Na₃(CO₃)F (space group R3̄c, no. 167) by r2SCAN+rVV10 → formation energy -2.19 eV atom⁻¹
NaGdGe₃₈Te₈Se₃₂ (space group P1, no. 1) by r2SCAN (remark: the magnetic order is undecided) → max. atomic moment 7.00 μ_B, saturation magnetisation μ_0M_s 0.04 T, E(lowest non-FM order) − E(FM) 0.0 meV per magnetic atom
Bi₅Ga₂O₁₂ (space group C2/m, no. 12) by r2SCAN → elastic shear modulus 39 GPa, Young's modulus E 105 GPa
Ti₃Al₅ (space group C2/m, no. 12), (111̄) slab by r2SCAN → specific surface energy 1.60 J/m²